Within HSE06, KSi3As3 in #55 is found to have a calculated lowest direct bandgap of 2.07 eV.
AgZnGaTe3 in #8 was studied in HSE06, where its calculated lowest direct bandgap equals 0.98 eV and its calculated energy gap including spin-orbit interaction equals 0.83 eV.
Within r2SCANh, rubidium tungstate in #62 is found to have a calculated lowest direct bandgap of 6.07 eV, a calculated energy gap including spin-orbit interaction of 6.07 eV, a theoretical density of 4.80 g/cm3 and an E_hull (compound itself excluded from the hull) of 10 meV atom⁻¹.
CaAl2As2 in #166 was studied in HSE06, where its calculated lowest direct bandgap equals 1.60 eV.